transition-state theory on r2SCAN+rVV10 with PBEsol's prefactor run on lone rhodium adatom at a B step on Rh(111) whose edge has bismuth in every second site (remark: this method missed its lab check on barriers; the slab's magnetism may be an artefact; the added element's arrangement is assumed) finished: k_terrace per path for hopping (T = 25 °C) = 2.6e+09 s⁻¹, k_terrace per path for hopping (T = 100 °C) = 9.9e+09 s⁻¹, k_terrace per path for hopping (T = 250 °C) = 4.6e+10 s⁻¹
LAK on r2SCAN geometries run on amorphous multicomponent oxide with In, Ga and Zn cations in a mole ratio of 1:3:2, H atom (neighbours Ga at 1.55 Å (which has 3 O); nearest O at 2.48 and 2.64 Å) at an O vacancy holding one H (charge -1; as H on metal; the missing O was bonded to 3 Ga; nearest metals Ga at 1.4 Å, In at 2.1 Å, Zn at 2.4 Å, Ga at 3.3 Å and Ga at 3.4 Å) (remark: such values missed their lab check, which had only other elements; a learned potential made the glass; metals trap two of the electrons, and in HSE06 such forms are almost never as stable as charge +1) finished: ²H C_Q = 0.077 MHz, asymmetry ηQ of the quadrupole coupling tensor = 0.09
PBE0-D3(BJ)//ωB97X-D3(BJ) run on gas-phase dissociative ionization e⁻ + GaMe2(SiH3) → GaMe(SiH3) + CH3⁺ + 2 e⁻ (remark: not checked against measurements) finished: Eth (thermochemical, 0 K) = 13.03 eV
RPBE//r2SCAN+rVV10 run on fluorinated (10-10)-oriented wurtzite ZnO, fluorine areal density 11.9×10¹⁴ cm⁻², reaction Zn(tfac)2* → Zn vacancy + Zn(tfac)2(g) (tfac = trifluoroacetylacetonate) at a top Zn atom (originally bonded to 4 F and 1 O), 1.34 nm² cell (remark: not checked against measurements; the surface is metastable, as it has a lower form) finished: etch product desorption energy = -1.23 eV
HSE06 ΔSCF on r2SCAN+rVV10 geometries run on bare, unpassivated (-111) surface of the monoclinic polymorph of ZrO2, O atom (in HO2; bonded to O, and to 2 Zr of the surface) of reacted H2O2 (split into HO2 (on Zr) and H (on O)), coverage 0.75 per nm² (remark: its lab check passed, but had no case like this; other products may be lower; less sure, as electrons probably drifted into a level that the hole pulls down) finished: binding energy Eb of the oxygen 1s level with respect to the vacuum level of the surface without adsorbates (calibrated to one measured line) = 537.32 eV, XPS chemical shift of O 1s from the substrate component = 2.14 eV
RPBE run on a 2-atom Ir cluster on bare RuAl(110), unreacted with the surface (remark: the same calculation in r2SCAN+rVV10 missed its lab check) finished: energy of the heaped or upright form less the flat-lying form = 2.79 eV
PBEsol with spin–orbit coupling + Boltzmann transport run on bcc W(110) with 7.9 F atoms per nm², deposited at random and annealed, mean of 2 samples, 114 Å² surface cell (remark: the same calculation in r2SCAN missed its lab check) finished: diffuse scattering fraction 1 - p (0 for specular scattering) = 0.530, thickness-normalized surface resistivity contribution, Δρ·t per surface, thick film, current-direction average = 8.36 μΩ cm nm, (ρ_film − ρ0)·t/2 for a thick film with two identical surfaces, j ∥ [001] = 8.71 μΩ cm nm, (ρ_film − ρ0)·t/2 for a thick film with two identical surfaces, j ∥ [1-10] = 8.01 μΩ cm nm
ωB97M-V//PBE0-D3(BJ) run on gas-phase reaction CoCl2 + H2 → CoHCl + HCl (remark: not checked against measurements; the saddle lies below the separated products; oxidative addition wasn't searched) finished: single-step enthalpy barrier at 298 K from separated reactants = 131.1 kJ/mol, ΔG‡ (298 K, 1 bar), one step, relative to separated reactants = 157 kJ/mol, ΔG‡ (500 K, 1 bar), one step, relative to separated reactants = 175 kJ/mol, ΔG‡ (700 K, 1 bar), one step, relative to separated reactants = 194 kJ/mol
HSE06 on r2SCAN+rVV10 geometries run on Ca-substituted m-phase HfO2 (P21/c) with a Ca cation fraction of 3.12% and a compensating O-vacancy fraction of 1.56%, clamped to the polar phase's (111) plane at -2% biaxial strain, in its own lowest orientation, one quasi-random Hf31CaO63 cell (remark: not checked against measurements; the monoclinic phase is strongly distorted) finished: calculated energy band gap (counting any defect levels) = 5.50 eV
RPBE//rev-vdW-DF2 run on CH3CHCH2N(CH3)CH3* dissociation to CH3N(CH3)CH2CHCH2* + H* on the NiSi(111) surface exposing both Ni and Si finished: forward barrier Ea,fwd, referenced to the adsorbed reactant = 1.80 eV
PBE0-D3(BJ) run on gas-phase reaction HfMe3 → HfMe2 + Me (remark: not checked against measurements) finished: BDE at 298 K = 307.3 kJ/mol, entropy change of the reaction at 298 K and 1 bar = 136 J/(mol K)
r2SCAN with spin–orbit coupling + Boltzmann transport with a constant mean free path run on Li2AgSn (Fm-3m), r2SCAN structure (remark: the same calculation in r2SCAN missed its lab check; the lattice has imaginary phonons at 295 K in one or more functionals) finished: weak-field ordinary Hall coefficient at 295 K = 0.732 ×10⁻¹⁰ m³/C
HSE06-D3(BJ)//r2SCAN+rVV10 run on Si(110) with a single hydrogen atom chemisorbed on each first-layer silicon atom, etch step (*Si)(*SiH)2Si(OH) + H2O(g) + NH3(g) → (*Si)(*SiH)Si(OH)2 + *SiH2 + NH3(g) (H2O breaking the Si-Si chain bond, with NH3 as the proton's relay), 1.25 nm² cell (remark: not checked against measurements) finished: coadsorption energy E_coads of both reactant molecules (negative = bound) = -0.92 eV, E(separated products) − E(separated reactants) = 0.35 eV, energy of reaction for the most favourable site examined, with reactants and products at infinite separation = 0.23 eV, relative energy of the adsorbed product state (separated reactants = 0) = -0.18 eV, desorption energy of the gas-phase product = 0.53 eV
transition-state theory with Eckart tunneling on r2SCAN-D4//ωB97X-D3(BJ) run on gas-phase reaction HfCp2Cl2 + SiH(NH2)3 → HfHCp2Cl + SiCl(NH2)3, second reactant: a molecular model of a hydride on nitride; surface modeled: silicon nitride (remark: not checked against measurements) finished: log10 k_HPL at 100 °C (k in cm³/molecule/s) = -28.3, log10 k_HPL at 200 °C (k in cm³/molecule/s) = -25.8, log10 k_HPL at 300 °C (k in cm³/molecule/s) = -24.1, log10 k_HPL at 400 °C (k in cm³/molecule/s) = -23.0
r2SCAN ΔSCF on r2SCAN+rVV10 geometries run on clean Ge(100)-p(2×2) surface with asymmetric dimers, O atom (in ClMoO2; bonded to Mo) of the adsorbed product of the step MoO2Cl2 → MoO2Cl* + Cl*, coverage 0.78 per nm² (remark: not checked against measurements; the product may have lower forms) finished: initial-state contribution to the O 1s core-level shift relative to O bonded to Mo in gas-phase MoO2Cl2 = -0.30 eV
rev-vdW-DF2 run on Se vacancy in freestanding monolayer InSe (remark: such values missed their lab check) finished: (0/1−) thermodynamic transition level above the valence band edge = 1.75 eV, (0/1−) thermodynamic transition level below the conduction band edge = -0.29 eV, defect level ε(0/-1) with respect to the vacuum level = -4.40 eV, (1−/2−) thermodynamic transition level above the valence band edge = 2.40 eV, (1−/2−) thermodynamic transition level below the conduction band edge = -0.94 eV, defect level ε(-1/-2) with respect to the vacuum level = -3.75 eV